YSc5S6 (010) surface in C2/m, film thickness 11.0 Å
functional: AM05
work function Φ: 2.68 eV

Mg3Pr (110) surface in Fm-3m, film thickness 5.2 Å
functional: DFT (PBEsol)
remark: doubtful: the run may have ended in a false, metastable or unconverged electronic or spin state
density of states N(E) averaged over approximately EF ± 0.2 eV: 3.877 states/eV per atom
spin polarisation of the electronic states near the Fermi level: 79.56 %
largest on-site spin moment: 2.175 μ_B

Hf2Co6B in Fm-3m
functional: PET-OMat-S (machine-learned potential)
V/N: 11.8 Å^3/atom

NiCu2 in P-3m1, (10-11) surface, 10.2 Å film
functional: HSE12s
remark: doubtful: the run may have ended in a false, metastable or unconverged electronic or spin state
density of states N(E) averaged over approximately EF ± 0.2 eV: 0.402 states/eV per atom